When an O atom (bonded to 1 Ga and 2 Zn; 3.46 Å from the defect) at an O vacancy (charge 0; the missing O was bonded to 2 In and 1 Zn; nearest metals Zn at 1.6 Å, In at 1.9 Å, In at 2.5 Å, Ga at 3.0 Å and Ga at 3.5 Å) in amorphous InGaZnO4 of low density (4.75 g/cm³) is calculated with r2SCAN meta-GGA (remark: such values missed their lab check; a learned potential made the glass), the quadrupole coupling C_Q of ¹⁷O is 4.85 MHz and the field-gradient asymmetry η is 0.55.